Simulation summary

1. In4MnPd5 in P4/mmm: DFT (LDA) (remark: not the ground state) density of states within about 0.2 eV of the Fermi level 0.421 states/eV per atom, spin polarisation near the Fermi level -8.51 %, largest spin moment on one atom 3.781 μB
2. Co3Pd5 in P4/mmm: DFT (LDA) density of states within about 0.2 eV of the Fermi level 1.033 states/eV per atom, spin polarisation near the Fermi level -68.09 %, largest spin moment on one atom 1.995 μB
3. Mg2PdAl in P4/mmm, -1.2% uniaxial strain along [100]: hybrid DFT (HSE06) density of states within about 0.2 eV of the Fermi level 0.283 states/eV per atom, mean Fermi velocity 11.11 10⁵ m/s
4. ordered Tl2Se2.5Te0.5 in I4/m, at 1.5 GPa: vdW-DF density of states within about 0.2 eV of the Fermi level 0.535 states/eV per atom
5. Nb3Ru3Ga2 in R3m: optB88-vdW density of states within about 0.2 eV of the Fermi level 0.758 states/eV per atom
6. La2PtNi3 in R-3m: DFT (PBEsol) density of states within about 0.2 eV of the Fermi level 0.572 states/eV per atom, shear modulus (Hill average) 44.55 GPa, Young's modulus (Hill average) 119.9 GPa, elastic constant C11 189.9 GPa, elastic constant C12 98.14 GPa, elastic constant C13 97.99 GPa
7. Co2Sn3 in P-3m1: OFR2 density of states within about 0.2 eV of the Fermi level 0.482 states/eV per atom
8. MnSe in P63/mmc: PBEsol+SOC (remark: not the ground state) density of states within about 0.2 eV of the Fermi level 0.787 states/eV per atom, largest spin moment on one atom 3.585 μB, largest orbital moment on one atom, in size 0.022 μB, mean Fermi velocity 3.239 10⁵ m/s
9. NiAuCu3In in P-6m2: WC density of states within about 0.2 eV of the Fermi level 0.394 states/eV per atom
10. Fe3Co3Pd2 in P4mm, at 3 GPa: TM density of states within about 0.2 eV of the Fermi level 0.566 states/eV per atom, spin polarisation near the Fermi level -48.51 %, largest spin moment on one atom 2.902 μB
11. TiMo2Si3Ge3 in C2, +2.4% uniaxial strain along [010]: DFT (PBEsol) density of states within about 0.2 eV of the Fermi level 0.394 states/eV per atom, energy relative to the unstrained cell 7.371 meV/atom, uniaxial stress, positive in tension 6.641 GPa
12. TaNbSi3C5 in P3m1, +1% uniaxial strain along [1-100]: DFT (PBEsol) density of states within about 0.2 eV of the Fermi level 0.338 states/eV per atom, energy relative to the unstrained cell 1.222 meV/atom, uniaxial stress, positive in tension 3.455 GPa
13. LuCoAl2 in Cmcm: OFR2 density of states within about 0.2 eV of the Fermi level 0.658 states/eV per atom
14. Fe3GaTl2 in P4/mmm: WC (remark: doubtful) density of states within about 0.2 eV of the Fermi level 0.998 states/eV per atom, spin polarisation near the Fermi level -68.50 %
15. Ti5Nb in Amm2: BLYP density of states within about 0.2 eV of the Fermi level 1.343 states/eV per atom
16. IrGe in P21/c: DFT (r2SCAN) density of states within about 0.2 eV of the Fermi level 0.121 states/eV per atom